Computed values

* magnesium boron nitride in P4/mmm, #123, B_N, site 2g at 0 0 0.33, in the growth that favours it most: r2SCAN with HSE06 band edges (remark: further charges may be stable) formation energy with Fermi level in mid gap 3.13 eV
* BaP10 in Cmc21, #36, V_P, site 4a at 0 0.45 0.94, in the growth that favours it most: r2SCAN with HSE06 band edges (remark: further charges may be stable) formation energy with Fermi level in mid gap 0.91 eV
* alpha-tin(II) sulfide, Sn_i, in the growth that favours it most: r2SCAN+rVV10 with HSE06 band edges formation energy with Fermi level in mid gap 2.51 eV
* ordered Cd0.75Zn0.25S in P-43m, #215, V_Cd, in the growth that favours it most: r2SCAN with HSE06 band edges (remark: further charges may be stable) formation energy with Fermi level in mid gap 2.12 eV